Simulation summary

compound & symmetry & system & functional & result \\
\hline
TiRhPdGa & I-4m2 & neutral Ga vacancy, 32-atom cell, from the pure elements & r2SCAN & ΔE$_{f}$ 2.20 eV \\
CoGa$_{2}$Ru(1 1 0) & Fm$\bar{3}$m, no. 225 & 4.1 Å film & r2SCAN & calculated electronic band gap 0.00 eV \\
Ir$_{5}$W$_{4}$Zn(1 0 1) & P4/mmm, no. 123 & 11.0 Å film & HSEsol & WF 4.51 eV \\
Hg$_{2}$S$_{3}$Zn & Cmc2$_{1}$, no. 36 & - & PBEsol & arithmetic mean of the Voigt and Reuss shear moduli 20.80 GPa; Young's modulus (Voigt–Reuss–Hill average) 56.45 GPa; Poisson's ratio (Hill) 0.357; v$_{L}$ (polycrystal) 3.719 km s⁻¹; polycrystalline shear wave velocity 1.755 km s⁻¹ \\